A Si atom (bonded to 2 H and 2 N, and to Si of the surface) of intact adsorbed SiH2(NMe2)2 on bare Si(100), with buckled dimers (p(2×2)) (coverage 0.85 per nm²) was studied in PBEsol ΔSCF on r²SCAN+rVV10 geometries (remark: its lab check passed, but had no case like this; partly dissociated, with a bond stretched by over 18%), where its Si 2p3/2 binding energy (referenced to the vacuum level of the adsorbate-free surface, calibrated to one measured line) equals 105.50 eV and its Si 2p3/2 CLS relative to the substrate component equals 1.16 eV.